{"compound": "amorphous InGaZnO4 of low density (5.24 g/cm³)", "system": "Ga atom (bonded to 4 O; 2.41 Å from the defect) at interstitial H (charge -1; as a hydroxyl; nearest metals Ga at 2.4 Å, Zn at 2.5 Å, Ga at 2.6 Å, Zn at 2.6 Å and Zn at 3.0 Å)", "method": "HSE06 on r²SCAN geometries", "remark": "such values missed their lab check; a learned potential made the glass; metals trap two of the electrons, and in HSE06 such forms are almost never as stable as charge +1; includes a lasting rearrangement of the glass", "quadrupole coupling C_Q of ⁷¹Ga [MHz]": 37.1}